Calculated properties

α-cristobalite SiO2(101) with 4.9 single silanols per nm², band of the Si-O stretch of OH bonded to Hf and Si (one mode per cell) at the reacting site after the step O-H* + Hf(NEt2)4 → O-Hf(NEt2)3* + HNEt2, 1.6 nm² cell | r2SCAN+rVV10 (remark: the product may have lower forms) | bond length averaged over the stretching bonds: 1.649 Å | bond-projected interatomic force constant in Cartesian coordinates: 22.3 eV/Å² | assigned motion's contribution to the vibrational band: 80 %